First-principles data

Q: What does r2SCAN+rVV10 give for the reaction N-H* + MoO2Cl2 → N-MoO2Cl* + HCl (first ligand exchange) on Si(100)-(2×1) with NH₂-Si-Si-H dimers, all oriented the same way along the row (1.18 nm² cell) (remark: this method missed its lab check on barriers)?
A: The activation barrier from the adsorbed state is 0.51 eV, the transition state energy with respect to the isolated reactants is -0.69 eV, the reverse reaction barrier measured from an intermediate is 0.39 eV and the ΔE‡_overall, largest rise from any state to a subsequent one, desorption step included is 1.18 eV.

Task: estimate the rev-vdW-DF2 result for CH₂CH₂OH* on Ru(0001) at an EtCp precoverage of 1.9 nm⁻² (1.59 nm² cell).
Answer: shortest C-Ru distance (adsorbate C, surface Ru) 2.17 angstrom, shortest H-Ru distance (adsorbate H, surface Ru) 1.99 angstrom, shortest O-Ru distance (adsorbate O, surface Ru) 2.27 angstrom, maximum C-H bond length within the adsorbate 1.15 angstrom, internal C-C bond length of the adsorbate 1.52 angstrom and intramolecular C–O bond length of the adsorbed species 1.46 angstrom

Q: What does HSE06 on r2SCAN geometries give for an O atom (neighbours Ga at 1.97 Å (which has 5 O), In at 2.14 Å (4 O), In at 2.24 Å (6 O), In at 2.42 Å (5 O); 4.18 Å from the defect) at an O vacancy holding one H (charge 0; as H on metal; the missing O was bonded to 2 In, 1 Ga and 1 Zn; nearest metals In at 1.6 Å, Ga at 2.3 Å, Zn at 2.3 Å, In at 2.4 Å and Ga at 3.4 Å) in a-InGaZnO₄ (cooling rate 3 K/ps) (remark: a learned potential made the glass; it may ionize in a larger cell; this form is never the stable one in HSE06)?
A: The atomic s spin population ρs in the PAW sphere is 0.005 electrons and the np↑ − np↓ within the atomic PAW sphere is 0.046 electrons.

Task: estimate the r2SCAN+rVV10 result for t-Hf₀.₅Zr₀.₅O₂:Ba (P42/nmc) with 3.12% Ba on the cation sublattice and 1.56% charge-compensating V_O on the O sublattice (clamped to the polar phase's (111) plane at -2% biaxial strain, in its own lowest orientation, one quasi-random Zr16Hf15BaO63 cell) (remark: the tetragonal cell is distorted, and is tetragonal only on average).
Answer: Ba effective coordination number 8.1, average length of bonds to Ba 2.616 angstrom, Hf effective coordination number 6.6, average length of bonds to Hf 2.128 angstrom, Zr effective coordination number 6.5 and average length of bonds to Zr 2.136 angstrom

Q: What does B2GP-PLYP-D3(BJ)//ωB97X-D3(BJ) give for the electron-attachment-induced fragmentation of vapor-phase IrHF₂ into IrHF⁻ and neutral F (remark: not checked against measurements)?
A: The 0 K thermochemical threshold energy is 2.10 eV.

Task: estimate the HSE06 ΔSCF on r2SCAN+rVV10 geometries result for an S atom (bonded to H and C, and to Si of the surface) of intact adsorbed BuSH on dried a-SiO₂ slab with a free OH coverage of 1.4 nm⁻² and strained Si exposed at the surface (coverage 0.69 per nm²) (remark: not checked against measurements; one small patch, and a learned potential made the glass; the surface is metastable, as it has a lower form).
Answer: core-level S 2p3/2 binding-energy shift (relative to S bonded to H and C in gaseous BuSH) 1.81 eV

Q: What does B3LYP-D4/C-PCM give for the second intermediate in the aqueous cleavage of the Si-Si bond of Si(SiH3)2(OH)-SiH3 (a cluster model of silicon) by H2F3⁻ (3 further explicit waters, etchant at 1 mol/L, associative path; at this point: with the bond broken and a new group on the center)?
A: The Si–Si distance to the leaving group is 4.125 angstrom, the interatomic distance between Si and F in the new bond is 1.644 angstrom and the ∠(new ligand–central atom–leaving group) is 100 °.

Q: What does HSE06-D3(BJ)//r2SCAN+rVV10 give for the reaction [C2H5O]* + Hf(NMe2)4 → NMe2* + [C2H5O]Hf(NMe2)3 (Hf(NMe2)4 = tetrakis(dimethylamido)hafnium) at a full inhibitor layer of ethanol (bound by EtOH + OH* → C2H5O* + H2O; 5.4 per nm²) on a-Al₂O₃ slab with 7.2 surface OH per nm² (1.11 nm² cell) (remark: not checked against measurements; in the adsorbed product the ligand only bridges to the surface; one patch of a glass that a learned potential made; the slab has a lower form)?
A: The reaction energy to the adsorbed products, relative to the separated reactants is 0.03 eV.

Q: What does HSE06 give for polar orthorhombic (Pca21) ZrO₂ with Lu on 18.8% of the cation sites and compensating vacancies on 4.69% of the O sites (stress-free, one quasi-random Zr26Lu6O61 cell, single domain, axis 1 the long one and 3 along the polarization as counted from fluorite) (remark: not checked against measurements; the polar phase is strongly distorted)?
A: The elastic tensor component C44 is 64 GPa, the elastic tensor component C55 is 59 GPa and the elastic tensor component C66 is 68 GPa.

Task: estimate the RPBE result for interstitial F at the coincidence interface of B20 CoSi(001) with Ti-terminated TiN(111) (one solute atom per 1.15 nm², matched at 6:15 surface cells, rotated by 0°, TiN strained by 1.5% and -2.4%) (remark: the same calculation in r2SCAN missed its lab check; an idealized interface, with no sites tried inside the TiN; the interface was relaxed in a higher electronic state; the conductor would break within itself first).
Answer: ΔW_sep per solute atom (Rice-Wang), solute on the CoSi fracture surface, negative for embrittlement -1.91 eV

Q: What does rev-vdW-DF2 give for the reaction Cu(dmap)2* → Cu(dmap)* + dmap* on Al-terminated θ-CuAl2(001) precovered with 1.6 dmap per nm² (1.83 nm² cell, dmap: 1-dimethylamino-2-propoxide) (remark: this method missed its lab check on clean surfaces' barriers; the layer rearranges into a higher form than its reference, and a lower one may exist; the surface itself rearranges; the barrier may be far too high, as the top wasn't joined to the reactant; no saddle, as the path falls straight to the products)?
A: The forward barrier on the proposed reaction coordinate, measured from the adsorbed reactant is 0.71 eV.

Task: estimate the transition-state theory on r2SCAN-D4//PBE0-D3(BJ) result for the gas-phase reaction AlMe2(OMe) → AlHMe2 + HCHO (remark: not checked against measurements; the saddle lies below the separated products).
Answer: log10 of the high-pressure-limit rate constant in s⁻¹ at 200 °C -8.3, log10 of the high-pressure-limit rate constant in s⁻¹ at 300 °C -4.1 and log10 of the high-pressure-limit rate constant in s⁻¹ at 400 °C -1.5